amorphous SiO₂ with 4.1 × 10¹⁴ F atoms/cm², etch step (*O)2SiF2 + HCl(g) → (*O)SiClF2 + *OH (HCl breaking the Si-O back bond; once the site has reacted with 1 HF), cleavage of the 1.60 Å bond of the Si initially coordinated by F at 1.56 and 1.57 Å and O at 1.60 and 1.60 Å, cell area 1.45 nm² / transition-state theory on HSE06-D3(BJ)//r2SCAN+rVV10 (remark: r2SCAN+rVV10 missed its lab check on barriers; one patch of a glass that a learned potential made; one site of one small amorphous model; the surface is metastable, as it has a lower form) / log10 of the elementary-step rate per free surface site in s⁻¹ from the gas at p = 1 Torr and T = 25 °C: -17.1 / log10 of the elementary-step rate per free surface site in s⁻¹ from the gas at p = 1 Torr and T = 250 °C: -8.9 / log10 of the elementary-step rate per free surface site in s⁻¹ from the gas at p = 1 Torr and T = 600 °C: -4.4 / log₁₀[k(25 °C)/s⁻¹] for reaction from the adsorbed complex: -12.0 / log₁₀[k(250 °C)/s⁻¹] for reaction from the adsorbed complex: -2.3 / log₁₀[k(600 °C)/s⁻¹] for reaction from the adsorbed complex: 2.9